DFT results

compound & case & functional & remark & result \\
\hline
amorphous WO3 with 4.1 OH per nm² (a model of tungsten's native oxide), carrying the product of Mo(CO)6 → Mo(CO)5* + CO & reaction Mo(CO)5* + H2 → Mo(CO)5(H2) (which leaves the surface), 1.46 nm² cell, gas at 10 Pa & transition-state theory on HSE06-D3(BJ)//r²SCAN+rVV10 & not checked against measurements; one patch of a glass that a learned potential made; the precursor's own reaction is doubtful & common logarithm of the net per-site reaction rate in s⁻¹ at 150 °C, competition from other reactions ignored -1.7; common logarithm of the net per-site reaction rate in s⁻¹ at 250 °C, competition from other reactions ignored -0.7; common logarithm of the net per-site reaction rate in s⁻¹ at 350 °C, competition from other reactions ignored 0.1; common logarithm of the net per-site reaction rate in s⁻¹ at 450 °C, competition from other reactions ignored 0.6 \\
HF attack on a SiF$_{3}$-OSi(OH)$_{2}$F cluster representing SiO$_{2}$ with Si–O bond rupture in aqueous medium & 3 further explicit waters, etchant at 1 mol/L, associative path & r²SCAN-D4/SMD//B3LYP-D4 & this method missed its lab check; in ωB97M-V/SMD it lies below a neighboring minimum, so is no barrier from that side & Gibbs energy ΔG of transition state 3 (hydrogen transfer step) with respect to infinitely separated reactants at 25 °C -4.3 kJ/mol \\
amorphous Ga-Zn-O with Ga:Zn = 5:1 & O atom (bonded to 4 Ga; to 3 Ga without the defect; 3.72 Å from the defect) at an O vacancy (charge 0; the missing O was bonded to 3 Ga; nearest metals Ga at 1.5 Å, Ga at 1.6 Å, Ga at 2.2 Å, Ga at 3.4 Å and Ga at 3.7 Å) & LAK on r²SCAN geometries & such values missed their lab check; a learned potential made the glass & C_Q(¹⁷O) 2.92 MHz \\
clean germanium (001) surface with a 2×1 reconstruction & reaction Ga (adatom) + Ge (top layer) → Ga (top layer) + Ge (adatom) (an adatom's exchange into the top layer), 2.56 nm² cell & HSE06-D3(BJ)//r²SCAN+rVV10 & not checked against measurements & ΔE‡ 0.93 eV; reverse barrier height E$_{b}$,rev 0.56 eV \\
[MoO$_{3}$F(H$_{2}$O)$_{2}$]- (solvent: water) & octahedral, singlet & ωB97M-V/SMD//B3LYP-D4 with 12 explicit outer waters & - & total intrinsic atomic orbital (IAO) charge on the outer waters -0.13 e \\
C14 Laves phase BaNa$_{2}$ & r2SCAN structure & r2SCAN meta-GGA & a lower, magnetic state may exist & average Fermi velocity 3.75 ×10⁵ m/s \\
anatase TiO2 with 1 Be for Ti and 2 interstitial H in 8 formula units & lowest arrangement found, stress-free, space group P1, the ideal anatase cell's axes a ≤ b & r²SCAN+rVV10 & not checked against measurements; includes local shifts around the defects & mean polar displacement Δ_Ti along a 0.052 angstrom; average b-axis polar displacement of titanium atoms 0.003 angstrom; average c-axis polar displacement of titanium atoms 0.056 angstrom; P$_{ionic}$ from formal oxidation states 13.8 μC/cm² \\
substitutional scandium at the Hf site in the 180° polarization domain wall lying on (010) in Pca2_1 HfO$_{2}$ & with the tetragonal pattern kept and the polar layers in register, charge -1, defect at (0, 0, 0) of the non-polar parent's cell, one defect per 53 Å² of wall, wall moving with oxygen staying in its cation tetrahedron & r²SCAN+rVV10 & not checked against measurements; uncorrected for its images' field, which can attract the wall & activation energy of the single wall step that crosses the defect, taken in the easier direction 0.201 eV; energy barrier for the domain wall to step through the defect in the harder direction 0.303 eV; maximum cumulative energy rise as the domain wall passes the defect, easier direction 0.442 eV; overall migration barrier of the domain wall past the defect in the harder direction 0.442 eV \\